Calculated properties

GaAsS4 [I-4] / HSE06 / calculated minimum direct band gap 3.308 eV
Ti2CCl2 MXene / rVV10 / V/N 15.8 Å³ per atom
NbRhAu [I4mm] / PBEsol / in-plane ρ_0 × λ (⊥ c) 13.06 10⁻¹⁶ Ω m² / ρλ along the c-axis 12.78 10⁻¹⁶ Ω m²
SrPb2Bi [P4/mmm], (110)-plane biaxial strain: -1.6% / HSE06 / calculated band gap E_g 0.00 eV
Pt2Mo-type MoNi2 [Immm], (001)-plane biaxial strain: -4.5% / r2SCAN / distance from Mo to its farthest first-shell neighbor 2.613 angstrom / strain perpendicular to the (001) plane 4.629 %
NiAlGe [F-43m], +1.6% uniaxial strain along [110] / r2SCAN+SOC / average DOS within approximately ±0.2 eV of the Fermi level 0.332 states/eV per atom / average Fermi velocity 9.045 10⁵ m/s / energy difference ΔE with respect to the unstrained lattice 1.823 meV/atom / uniaxial stress (tension positive) 2.646 GPa
AgAlTe2 [P-4m2] / PBEsol / E_f -0.27 eV per atom
ordered CdS0.25Se0.5Te0.25 [P-4m2] / PBE0 / calculated band gap E_g 2.05 eV
SrNiSeO6 [P312] / r2SCAN / unit-cell parameter a 4.838 angstrom / lattice parameter c 5.443 angstrom / crystal density 4.835 g/cc / mean nearest-neighbor separation 1.882 angstrom / shortest bond length from Ni to its first coordination sphere 1.860 angstrom / distance from Ni to its farthest first-shell neighbor 1.860 angstrom
La2Zn2PSbO2 [P4mm] / r2SCAN / V/N 19.8 Å³ per atom
Hf2CB [P4/nmm] / PBEsol / V/N 12.9 Å³ per atom
In4NSbAs2 [Pm] / HSE06 / average DOS within approximately ±0.4 eV of the Fermi level 0.056 states/eV per atom / highest zone-center phonon frequency of the computed cell 481.0 cm^-1 / mixing enthalpy with respect to Pmm2 In4NAs3 and Pmm2 In4NSb3 20.71 meV/atom
FrBiCl6 [R-3] / HSE06 / calculated band gap E_g 2.20 eV
ordered NbMoS0.5Se3.5 [P3m1] / rev-vdW-DF2 / average DOS within approximately ±0.4 eV of the Fermi level 0.407 states/eV per atom
Sc2TiAlN [P4/mmm] / v2-sregTM / average DOS within approximately ±0.2 eV of the Fermi level 0.668 states/eV per atom
V4MgC2Sb [P-6m2] / SevenNet-0 (machine-learned potential) / E_f -0.30 eV per atom